formula & symmetry & case & theory & defect formation enthalpy ΔH_f [eV] \\
\hline
monoclinic In2SeS2 & Cc & neutral sulfur vacancy defect (v_S), S-rich & r²SCAN & 1.67 \\
trigonal Bi2In2Se5 & P-3m1 & neutral selenium vacancy defect (v_Se), Se-rich & r²SCAN+rVV10 & 1.21 \\
ScCu4Ag & F-43m & neutral Cu vacancy, Cu-rich & r²SCAN & 1.12 \\
orthorhombic BaLaGa3O7 & Cmm2 & neutral oxygen vacancy defect (v_O), O-rich & HSE & 4.05 \\
tetragonal CuInSiS4 & I-4 & neutral sulfur vacancy defect (v_S), S-rich & r²SCAN & 2.37 \\
tetragonal TlAgTe & I4/m & neutral silver vacancy defect (v_Ag), Ag-rich & r²SCAN+rVV10 & 0.73 \\
orthorhombic CaTi2SnO6 & Amm2 & neutral oxygen vacancy defect (v_O), O-rich & r²SCAN & 4.98 \\
monoclinic BaRu3O9 & P21/m & neutral oxygen vacancy defect (v_O), O-rich & r²SCAN & 0.84 \\
tetragonal Tl4SnI6 & P4/mnc & neutral iodine vacancy defect (v_I), I-rich & r²SCAN+rVV10 & 2.27 \\
Mn3Ga2Si3O12 garnet & - & neutral oxygen vacancy defect (v_O), O-rich & r²SCAN+U & 5.95 \\
CdPdAs4O12 & P-31m & neutral O vacancy, O-rich & r²SCAN & 3.85 \\
cubic BaPtGa & P213 & neutral barium vacancy defect (v_Ba), Ba-rich & r²SCAN & 3.01 \\
rock-salt PbSe & Fm-3m & neutral Se vacancy, Se-rich & r²SCAN+rVV10 & 2.62 \\
monoclinic Mg2CdTe3 & Cc & neutral magnesium vacancy defect (v_Mg), Mg-rich & r²SCAN & 4.25 \\
Cu3AsTe4 & I-42m & neutral Cu vacancy, Cu-rich & r²SCAN+rVV10 & 0.34 \\
Zn5SeS4 & I-4 & neutral Zn vacancy, Zn-rich & r²SCAN & 4.38 \\
orthorhombic Hf2CuN & Cmcm & neutral nitrogen vacancy defect (v_N), N-rich & GGA-PBEsol & 4.13 \\
monoclinic Cd2Sn2AsP3 & C2 & neutral cadmium vacancy defect (v_Cd), Cd-rich & r²SCAN+rVV10 & 2.66 \\
orthorhombic BiTa3O9 & Pnma & neutral oxygen vacancy defect (v_O), O-rich & r²SCAN & 4.58 \\
hexagonal Cr3AlC2 & P63/mmc & neutral aluminum vacancy defect (v_Al), Al-rich & r²SCAN & 2.27 \\
tetragonal Nb2VO6 & P42/mnm & neutral oxygen vacancy defect (Va_O), O-rich & r²SCAN & 5.94 \\
orthorhombic Mn2SiO4 & Pnma & neutral oxygen vacancy defect (v_O), O-rich & r²SCAN & 5.57 \\
triclinic Lu4Zr3O12 & P-1 & neutral oxygen vacancy defect (v_O), O-rich & r²SCAN & 6.67 \\
rhombohedral Ga2Ti5N3 & R-3m & neutral gallium vacancy defect (v_Ga), Ga-rich & r²SCAN & 2.86 \\